{"compound": "ordered Mg2.5Zn0.5Al2N4", "space_group": "No. 1", "method": "PBEsol", "remark": "doubtful: the cell and its end members may not have kept one structure", "mixing energy relative to Mg3Al2N4 and Zn3Al2N4 in the C2/c structure [meV atom⁻¹]": 11.75}
{"compound": "MgZn5Al4N8", "space_group": "C2", "method": "r2SCAN", "remark": "doubtful: the cell and its end members may not have kept one structure", "mixing energy relative to Mg3Al2N4 and Zn3Al2N4 in the C2/c structure [meV atom⁻¹]": 17.65}